Calculations on diffusion of Si within the plane of the Σ3 (111)/[1-10] symmetric tilt GB of FCC Al with DFT-PBEsol (remark: the same calculation in r2SCAN missed its lab check) yield a Si–V pair migration energy along [1-10] (Al sites) of 0.53 eV, a Si–V pair migration energy along [11-2] (Al sites) of 0.53 eV, a silicon interstitial or interstitialcy migration barrier in the [1-10] direction of 0.20 eV and a silicon interstitial or interstitialcy migration barrier in the [11-2] direction of 0.20 eV.